{"compound": "yttrium thallium bismuth sulfide YTl2BiS4", "space_group": "P2/m, #10", "system": "lead at the bismuth position (PbBi), 1 in 4", "method": "r2SCAN+rVV10+SOC", "computed widest band gap in the vicinity of the Fermi level [eV]": 0.517, "computed energy gap between occupied and unoccupied states [eV]": 0.000}